Computed values

Q: What does GGA-PBE give for the WMoGeSi3 (010) surface in #38 (4.6 Å thick film)?
A: The specific surface energy is 2.00 J m⁻².